Computed values

| Formula | Space group | System | Theory | Remark | Result |
|---|---|---|---|---|---|
| W3Ta | No. 71 | -1% (001) biaxial strain | r²SCAN | - | cell length a 3.163 Å; b 4.471 Å; c-axis length 9.131 Å; theoretical density 18.84 g/cm^3; mean nearest-neighbor separation 2.739 Å; shortest Ta–neighbor distance in the first coordination shell 2.738 Å |
| Pt2SnMoSe8 | No. 10 | - | HSE06 | - | N(E) within ~0.4 eV of EF 0.242 states/eV per atom |
| AlB2-type ScB2 | - | - | HSE06 | - | N(E) within ~0.2 eV of EF 0.220 states/eV per atom; Fermi-surface average of vF 7.421 10⁵ m/s |
| Al3GaBSb5 | No. 160 | - | r2SCAN+SOC | doubtful: so small a gap may close between the k-points | calculated E_gap 0.03 eV |
| In4TlI5 | No. 71 | - | r²SCAN | doubtful | hole eff. mass (directional harmonic avg.) 0.305 m_0 |
| MgGeBi2 | No. 122 | - | PET-OMat-S (machine-learned potential) | - | c44 14.88 GPa; isotropic Poisson ratio (VRH) 0.349; longitudinal acoustic velocity (polycrystalline average) 2.878 km s⁻¹; transverse acoustic velocity vT in polycrystalline form 1.387 km s⁻¹; θD from the mean sound velocity 140.7 K |
| Ga2In3P4As | No. 44 | - | r2SCAN+rVV10 | - | hole eff. mass (directional harmonic avg.) 0.178 m_0 |
| MnNi4Ge3 | No. 229 | - | r²SCAN | not the ground state | calculated E_gap 0.00 eV |